crystal; case; functional; bond distance of the new Ni-O bond in the product state [angstrom]
hydroxylated (101) surface of α-cristobalite SiO2, 4.9 OH nm⁻², all single silanols; "reaction O-Ni(C5H5)* + H2O → O-Ni(OH)* + CpH (co-reactant's ligand exchange; following O-H* + NiCp2 → O-Ni(C5H5)* + CpH; the grafted Ni is bonded to one O of the surface), 1.63 nm² cell"; r2SCAN+rVV10; 1.80